- AcPuO5H (space group No. 15): DFT-r2SCAN c-axis electron effective mass 2.6 m₀
- Na5Nd4Si4O16F (space group No. 82): DFT-r2SCAN electron eff. mass (ab plane) 0.52 m₀, c-axis electron effective mass 0.56 m₀
- Nd3FeGaSe7 (space group P63): DFT-r2SCAN c-axis electron effective mass 2.0 m₀
- SrZn2(AsO4)2 (space group No. 14): DFT-r2SCAN electron mass parallel to the b-axis 0.43 m₀, conduction-band effective mass along the [10−1] axis 0.44 m₀, electron effective mass at 4° from [101] 0.45 m₀
- La3YFe4O12 (space group No. 6): r²SCAN+U c-axis electron effective mass 6.2 m₀, electron mass parallel to the b-axis 17 m₀, electron effective mass along the a axis 34 m₀
- Ge7Si9 (space group P1): DFT-r2SCAN me* at 9° from b 0.27 m₀, effective mass of electrons at an angle of 31° to the normal of the (100) plane 0.29 m₀, me* at 19° from the ab-plane normal 0.39 m₀
- Y3IrO7 (space group No. 63): DFT-r2SCAN c-axis electron effective mass 1.8 m₀, electron mass parallel to the b-axis 9.0 m₀, electron effective mass along the a axis 13 m₀
- CsZrBS4 (space group No. 11): DFT-r2SCAN electron mass parallel to the b-axis 0.75 m₀, electron effective mass along a direction 19° from [100] 1.9 m₀, me* at 19° from the ab-plane normal 6.6 m₀
- IrPS (space group No. 14): DFT-r2SCAN effective mass of electrons at an angle of 3° to the normal of the (100) plane 0.29 m₀, me* (3° from [001]) 0.76 m₀, electron mass parallel to the b-axis 1.3 m₀
- AgSiP (space group No. 160): DFT-r2SCAN electron eff. mass (ab plane) 0.18 m₀, c-axis electron effective mass 0.22 m₀
- Ni2MnBr6 (space group No. 12): r²SCAN+U+rVV10 electron mass parallel to the b-axis 2.2 m₀, electron effective mass at 24° from [101] 7.1 m₀
- ScNpO3 (space group No. 62): DFT-r2SCAN electron mass parallel to the b-axis 4.9 m₀, electron effective mass along the a axis 5.4 m₀, c-axis electron effective mass 9.3 m₀
- K5AgO2S (space group No. 123): r²SCAN+rVV10 electron eff. mass (ab plane) 1.0 m₀, c-axis electron effective mass 2.5 m₀
- NbV3O10 (space group No. 115): r²SCAN+rVV10 electron eff. mass (ab plane) 1.1 m₀
- tetragonal tungsten bronze NaBa2Nb5O15 (space group No. 100): DFT-r2SCAN electron eff. mass (ab plane) 1.0 m₀, c-axis electron effective mass 12 m₀
- LaCoB3O7 (space group No. 67): r²SCAN+U electron mass parallel to the b-axis 4.1 m₀, c-axis electron effective mass 4.6 m₀, electron effective mass along the a axis 5.8 m₀